Computed values

## HgVO3 in P-1
r2SCAN+rVV10 results
ratio of bulk modulus to shear modulus: 2.34
compressional wave velocity: 3.41 km/s
transverse elastic wave velocity vt: 1.78 km/s
average sound velocity: 1.99 km/s
θ_Debye: 245 K
amorphous limit of the lattice thermal conductivity: 0.67 W m⁻¹ K⁻¹

## GdMoO5 in P2_1/c
DFT (r2SCAN) results
avg. Bader vol. (Gd): 14.3 Å3
avg. Bader vol. (Mo): 10.4 Å3
avg. Bader vol. (O): 15.6 Å3

## V12CoSi3 in Pmmm
DFT (r2SCAN) results
cobalt electric field gradient (Vzz): 1.42 ×10²¹ V/m²
asymmetry parameter of the electric field gradient at Co: 0.48
abs(CQ) for Co: 14.4 MHz
highest pure quadrupole resonance frequency of cobalt: 3.01 MHz

## BaSrLaBiO6 in Pc
r2SCAN shifted to the HSE06 gap results
lowest photon energy with direct absorption coefficient α_dir ≥ 1 μm⁻¹: 4.02 eV
calculated absorption threshold measured from the band-gap energy: 0.29 eV
lowest photon energy with direct absorption coefficient α_dir ≥ 10 μm⁻¹: 4.19 eV
linear absorption coefficient (direct transitions, 589 nm): 0.00 per μm
ideal solar cell efficiency η (thickness L = 0.5 μm, direct absorption): 0.0 %

## La4PdZn3 in P4/mmm
DFT (r2SCAN) results
number of 5d electrons per lanthanum atom in filled states: 2.5
mean energy of the filled lanthanum 5d states measured from the Fermi level: -1.67 eV
number of 4f electrons per lanthanum atom in filled states: 0.2
mean energy of the filled lanthanum 4f states measured from the Fermi level: -1.20 eV
number of 4d electrons per palladium atom in filled states: 9.2
mean energy of the filled palladium 4d states measured from the Fermi level: -3.14 eV

## ScHfCu4 in P4/mmm
DFT (r2SCAN) results
calculated energy gap: 0.00 eV

## RbAsPo2 in R-3m
r2SCAN+rVV10 results
conduction-band effective mass parallel to the ab plane: 0.040 mₑ
effective mass of electrons along the crystallographic c axis: 0.48 mₑ

## NaLiPtF6 in P-31c
DFT (r2SCAN) results
me* (DOS): 22 mₑ
effective density of states for electrons at T = 300 K: 2.6e+21 cm^-3
gap to the next-higher conduction band: 0.00 eV
mh*: 10 mₑ
DOS effective mass m*_DOS (holes): 23 mₑ
effective valence band density of states (300 K): 2.8e+21 cm^-3

## YAu2ZnAl in I-4m2
DFT (r2SCAN) results
Au–Al nearest-neighbor distance: 2.62 Å
Au–Zn nearest-neighbor distance: 2.62 Å
Y–Au nearest-neighbor distance: 3.13 Å

## Ca4AsSe2Cl in I4/mmm
r2SCAN+rVV10 results
energy above the hull (EAH): 3 meV/atom
E_coh: 4.49 eV/atom
density: 3.47 g/cm3

## Rb5NaO2Se in P4/mmm
r2SCAN+rVV10 results
Na–O nearest-neighbor distance: 2.16 Å
Rb–O nearest-neighbor distance: 2.77 Å
Rb–Se nearest-neighbor distance: 3.57 Å

## Zr3Ti2 in C2/c
DFT (r2SCAN) results
mean Bader charge on zirconium atoms: 0.06 e
mean Bader charge on titanium atoms: -0.07 e